We ran AM05 on Na2LiRhH6 [P-3m1] (+1.6% biaxial strain in the (0001) plane) and found that its lowest optical-branch frequency at the BZ center (negative for an imaginary mode) is 108.1 1/cm.
We ran DFT-PBEsol on NaCaLaBr6 [P3] and found that its lowest optical-branch frequency at the BZ center (negative for an imaginary mode) is 46.73 1/cm, its mean high-frequency relative permittivity is 4.283, its static refractive index n(0) averaged over directions is 2.070 and its n_e − n_o is 0.046.
When Zr4PdLi [P4/mmm] is calculated with PET-OMat-S (machine-learned potential), the lowest optical-branch frequency at the BZ center (negative for an imaginary mode) is 68.01 1/cm.
We ran MACE-MPA-0 (machine-learned potential) on TaMg3N3 [Cmcm] and found that its lowest optical-branch frequency at the BZ center (negative for an imaginary mode) is 50.40 1/cm.
We ran DFT-r2SCAN on InGa6P7 [R3m] (at 6 GPa) and found that its lowest optical-branch frequency at the BZ center (negative for an imaginary mode) is 40.32 1/cm, its mean high-frequency relative permittivity is 9.173 and its static refractive index n(0) averaged over directions is 3.029.
We ran DFT-r2SCAN on RuHf3CN3 [Pm-3m] (constrained to the Hf3ZrCN3 lattice) and found that its lowest optical-branch frequency at the BZ center (negative for an imaginary mode) is -94.26 1/cm.
We ran PET-OMat-S (machine-learned potential) on Bi2Zr2Sc4ON [I4/mmm] and found that its lowest optical-branch frequency at the BZ center (negative for an imaginary mode) is -68.72 1/cm.
When LaLuO3 [Pnma] (-2% uniaxial strain along [100]) is calculated with DFT-PBEsol, the lowest optical-branch frequency at the BZ center (negative for an imaginary mode) is 71.02 1/cm, the mean high-frequency relative permittivity is 4.788 and the static refractive index n(0) averaged over directions is 2.188.